Simulation summary

HSE06 predicts that wurtzite-phase GaN (at the equilibrium lattice parameters) (remark: the same calculation in r2SCAN+rVV10 missed its lab check) has an ordinary component of the high-frequency dielectric tensor, E ⊥ c of 5.08 and an ε∞ (E ∥ c) of 5.22.